Computed values

compound & case & method & remark & transition-state energy relative to the separately adsorbed reactants [eV] \\
\hline
reaction Ir(Me-amd)(CO)2* + O* → Ir(Me-amd)(CO)* + CO2* on Ir(111) precovered with 7.4 O per nm² & 1.61 nm² cell, Me-amd: N,N'-dimethylacetamidinate & rev-vdW-DF2 & this method missed its lab check on clean surfaces' barriers; the barrier may be too high, as the path starts above the reactants' lowest state; the barrier may be too low, as DFT didn't follow the whole path; DFT didn't follow the whole path & 1.68 \\